Calculated properties

SrCa2Au (Pnma); DFT-PBEsol; formation energy: -0.45 eV per atom
ScZrIn (P63/mmc), (10-10) surface, 8.6 Å film; DFT-PBEsol; calculated band gap: 0.00 eV
CsO$_{8}$P$_{2}$Ta (C2/m), Cl atom occupying an O lattice site (site 2 of 3), site fraction 1/24; DFT-PBEsol; net spin moment of the cell: 0.999 μB; largest spin moment on one atom: 0.163 μB
NbS$_{4}$Se$_{2}$Sn$_{2}$ (C2/m); HSE06+D3(BJ); density of states within about 0.2 eV of the Fermi level: 0.165 states/eV per atom
BaGa$_{2}$Ni (10$\bar{1}$0) (R$\bar{3}$m), 6.0 Å thick; DFT-PBEsol; calculated band gap: 0.00 eV
MoTa$_{6}$ (R$\bar{3}$m), Nb atom occupying a Ta lattice site (next to 3 Mo and 11 Ta), site fraction 1/24; DFT-r2SCAN; density of states within about 0.4 eV of the Fermi level: 1.116 states/eV per atom
CNNb$_{2}$ (11$\bar{2}$0) (P$\bar{6}$m2), 6.0 Å thick; DFT-r2SCAN; mean distance to the nearest neighbour: 2.071 Å; distance between the film's outermost nuclei: 4.509 Å; shortest distance between two atoms: 1.985 Å
C$_{5}$HfMoZr$_{3}$ (R3m), B atom occupying a C lattice site (site 3 of 5), site fraction 1/15; BEEF-vdW; density of states within about 0.4 eV of the Fermi level: 0.272 states/eV per atom
orthorhombic PtSi (001), 8.9 Å thick; DFT-PBEsol; work function: 4.86 eV [experimental value: PtSi (Pnma): work function 5.4 eV (approximate mid-value of reported values)]
CNb$_{2}$Ti (P6$_{3}$/mmc); r2SCAN+SOC; density of states within about 0.2 eV of the Fermi level: 1.087 states/eV per atom
HfVMn4 (F-43m), neutral V vacancy, 24-atom cell; LAK (remark: doubtful); density of states within about 0.4 eV of the Fermi level: 0.845 states/eV per atom; spin polarisation near the Fermi level: -8.64 %; net spin moment of the cell: 30.08 μB; largest spin moment on one atom: 2.981 μB
ScZr$_{4}$ (C2/m), neutral H interstitial defect, 30-atom simulation cell; DFT-PBEsol; density of states within about 0.4 eV of the Fermi level: 1.352 states/eV per atom
IrO$_{4}$Ti, slab cut parallel to the (110) plane, approximately 9 Å in thickness, {100}-oriented with respect to the parent tetragonal axes; DFT-r2SCAN; work function: 6.85 eV
Ta3Sn (Pm-3n), Co substituting for Sn, 25% Co; HSE12; density of states within about 0.4 eV of the Fermi level: 0.812 states/eV per atom
Ag$_{3}$PdSc$_{4}$ (110) (P4/mmm), 4.7 Å thick; DFT-r2SCAN; mean distance to the nearest neighbour: 2.731 Å; distance between the film's outermost nuclei: 2.405 Å; shortest distance between two atoms: 2.642 Å
InNScZr$_{2}$ (P4/mmm), neutral In vacancy, 30-atom simulation cell; DFT-r2SCAN; density of states within about 0.4 eV of the Fermi level: 0.597 states/eV per atom
Ba2ThCu2S5 (C2/m), neutral S vacancy (site 3 of 3), 30-atom cell, from the pure elements; DFT-PBEsol; formation energy: 4.20 eV
LaPd2Hg2 (Fmmm); DFT-HSE06; volume: 22.6 Å³ per atom
AuBi$_{2}$Cu$_{3}$Sn$_{2}$ (11$\bar{2}$0) (P3m1), 4.3 Å thick; DFT-HSE06 (remark: doubtful: it includes the strain energy of another functional's geometry); surface energy: 0.59 J/m²
Sr2ScRuO6 (R-3), neutral Sr vacancy, 30-atom cell, from the pure elements; MACE-MPA-0 (machine-learned potential) (remark: not the ground state); formation energy: 6.72 eV
Ni7Ge (P-6m2); DFT-r2SCAN; formation energy: -0.07 eV per atom
CaMg$_{5}$Pt$_{6}$ (Cmmm), Pb atom occupying a Mg lattice site (site 2 of 3), site fraction 1/15; HSE12; density of states within about 0.4 eV of the Fermi level: 0.185 states/eV per atom
Fe$_{8}$MgTa$_{3}$ (P3m1), neutral Fe vacancy (site 4 of 4), 36-atom simulation cell; DFT-PBEsol (remark: doubtful); mean outward shift of the defect site's first shell of neighbours: -0.068 Å; largest shift of a host atom: 0.085 Å
Ti$_{3}$V (110) (Cmcm), 10.8 Å thick; DFT-HSE06; work function: 3.26 eV